First-principles data

crystal & case & theory & remark & result \\
\hline
amorphous N$_{40}$O$_{20}$Si$_{40}$ & Sc$_{Si}$ & HSE06 hybrid DFT & this method failed its lab check in oxides; a learned potential made the glass; the carrier often lies away from the defect & standard deviation over sites of the 0/-1 transition level above the valence band edge 0.33 eV \\
amorphous Ge$_{33.33}$O$_{66.67}$ & electrons trapped by the film itself & HSE06 hybrid DFT & this method failed its lab check; a learned potential made the glass & standard deviation over sites of the -1/-2 transition level above the valence band edge 0.42 eV; standard deviation over sites of the 0/-2 transition level above the valence band edge 0.41 eV \\
amorphous Hf$_{16.67}$O$_{66.67}$Si$_{16.67}$ & Zr$_{Si}$ & HSE06 hybrid DFT & this method failed its lab check; a learned potential made the glass; the carrier often lies away from the defect & standard deviation over sites of the 0/-1 transition level above the valence band edge 0.24 eV \\